compound	symmetry	system	method	remark	harmonic wavenumber [cm-1]
α-quartz germanium(IV) oxide	-	complex formed by a N dopant on an O site and a H interstitial defect, charge 0, C1 symmetry, local vibrational mode: the 2nd highest of 3, a bend or wag of H across its bond to N	PBEsol at r2SCAN's lattice	-	1190
bare Ru(0001)	-	band of the antisymmetric Ru-C stretch of CH bonded to two C and two Ru (mixed with the antisymmetric Ru-C stretch of CH bonded to two C and Ru; one mode per cell) at the reacting site after the step RuCp2 → C10H9Ru* + H* (RuCp2 dissociates at a C-H bond of a ring), 1.0 nm² cell	PBEsol	such values missed their lab check in r2SCAN+rVV10; the product may have lower forms	457
wurtzite gallium mononitride	-	complex formed by a S dopant on a N site and a F interstitial defect, charge 0, Cs symmetry, local vibrational mode: the highest of 7, mostly of atoms other than the defect's F	r2SCAN	-	790
wurtzite AlN	P63mc	Zr on Al's site next to interstitial H, charge 0, Cs symmetry, local vibrational mode: the highest of 3, mainly a stretch of Zr-H	HSE06 at r2SCAN's lattice	-	1857